Computed values

Formula	Symmetry	Case	Method	Total energy per atom referenced to zero strain [meV atom⁻¹]	Mean biaxial stress (tension positive) [GPa]
Mg2CdZnO4	P4/mmm	+2% biaxial strain in the (110) plane, other dimensions held	PBEsol	9.066	6.851